LiNbO3-type magnesium titanate, Er_Mg, 1 out of 8 by r2SCAN -> total spin moment per cell 2 μB, maximum site-projected spin moment 2.648 μB
InGaAlN3 [Cc], Si substituting for N (next to 1 Al, 2 Ga and 1 In), 16.7% Si by MVS (remark: doubtful: the moment doesn't fit the electron count, so bands are partly filled on this k-mesh) -> total spin moment per cell 0.680 μB, maximum site-projected spin moment 0.156 μB
TiMnSc2O6 [R3], vanadium dopant on a Ti site, 1 out of 4 by TASK -> total spin moment per cell 21 μB, maximum site-projected spin moment 4.554 μB
SrBi2TiO6 [R3], Ge substituting for Bi (6-fold site), 1 in 6 by PBEsol -> total spin moment per cell 0.999 μB, maximum site-projected spin moment 0.168 μB
BeCdZn2S4 [Cm], neutral Be vacancy (site 2 of 2), 32-atom cell by r²SCAN+D3(BJ)-ATM -> total spin moment per cell 1.999 μB, maximum site-projected spin moment 0.371 μB
VZrI6 [P-31m], neutral Vac_I, cell size N_atoms = 24 by r2SCAN (remark: not the ground state) -> total spin moment per cell 8 μB, maximum site-projected spin moment 2.637 μB
Ti3Nb2VN6 [Pmm2], W substituting for Nb (site 1 of 2), 1 in 8 by HSE03 -> total spin moment per cell 6.558 μB, maximum site-projected spin moment 1.826 μB
BaSrCu2S2F2 [P4mm], neutral F vacancy, 32-atom cell by r2SCAN (remark: doubtful) -> total spin moment per cell 0.996 μB
PdRb2H4 [I4/mmm], Ba_Rb, 1 out of 8 by optB88-vdW (remark: doubtful) -> total spin moment per cell 0.000 μB, maximum site-projected spin moment 0.000 μB
Al2PAs [R3], Ge_Al (site 3 of 4), 1 out of 16 by MS-B86bl -> total spin moment per cell 1 μB, maximum site-projected spin moment 0.107 μB
Ga5InP6 [Pmm2], neutral V_P (site 1 of 4), cell size N_atoms = 24 by LDA (remark: doubtful) -> total spin moment per cell 0.000 μB, maximum site-projected spin moment 0.000 μB
MnUBa2O6 [Fm-3m], W_U, 1 out of 4 by SOGGA -> total spin moment per cell 20 μB, maximum site-projected spin moment 4.108 μB